Calculated properties

r2SCAN gives delafossite copper scandium oxide [R-3m, rhombohedral] a bulk over shear modulus of 3.03, a longitudinal sound speed of 6.86 km/s, a transverse sound speed of 3.28 km/s, a mean sound speed of 3.69 km/s, a Debye temperature of 471 K and a minimum lattice thermal conductivity of 1.4 W/(m K).
r2SCAN predicts that GdTl [P4/mmm, tetragonal] (remark: metallic, and in good metals electrons carry most of the heat) has a bulk over shear modulus of 2.49, a longitudinal sound speed of 2.83 km/s, a transverse sound speed of 1.45 km/s, a mean sound speed of 1.62 km/s, a Debye temperature of 160 K and a minimum lattice thermal conductivity of 0.35 W/(m K).
r2SCAN gives L12 ThIn3 (remark: metallic, and in good metals electrons carry most of the heat) a bulk over shear modulus of 2.04, a longitudinal sound speed of 3.61 km/s, a transverse sound speed of 1.97 km/s, a mean sound speed of 2.19 km/s, a Debye temperature of 219 K and a minimum lattice thermal conductivity of 0.47 W/(m K).
r2SCAN+rVV10 gives Ni3PtSe8 [R-3m, rhombohedral] (remark: metallic, and in good metals electrons carry most of the heat) a bulk over shear modulus of 2.90, a longitudinal sound speed of 3.16 km/s, a transverse sound speed of 1.53 km/s, a mean sound speed of 1.72 km/s, a Debye temperature of 189 K and a minimum lattice thermal conductivity of 0.47 W/(m K).
r2SCAN gives Ta7Ir6 [R-3m, rhombohedral] (remark: metallic, and in good metals electrons carry most of the heat) a bulk over shear modulus of 2.10, a longitudinal sound speed of 4.97 km/s, a transverse sound speed of 2.68 km/s, a mean sound speed of 2.99 km/s, a Debye temperature of 351 K and a minimum lattice thermal conductivity of 0.89 W/(m K).
r2SCAN+rVV10 gives Ag2HgGeTeSe3 [Cm, monoclinic] a bulk over shear modulus of 2.99, a longitudinal sound speed of 2.88 km/s, a transverse sound speed of 1.39 km/s, a mean sound speed of 1.56 km/s, a Debye temperature of 154 K and a minimum lattice thermal conductivity of 0.35 W/(m K).
r2SCAN predicts that Rh3Ga2S2 [R-3m, rhombohedral] (remark: metallic, and in good metals electrons carry most of the heat) has a bulk over shear modulus of 1.99, a longitudinal sound speed of 5.21 km/s, a transverse sound speed of 2.86 km/s, a mean sound speed of 3.19 km/s, a Debye temperature of 377 K and a minimum lattice thermal conductivity of 0.96 W/(m K).
r2SCAN predicts that InSn4Bi [C2/m, monoclinic] (remark: metallic, and in good metals electrons carry most of the heat) has a bulk over shear modulus of 4.97, a longitudinal sound speed of 2.34 km/s, a transverse sound speed of 0.93 km/s, a mean sound speed of 1.06 km/s, a Debye temperature of 103 K and a minimum lattice thermal conductivity of 0.25 W/(m K).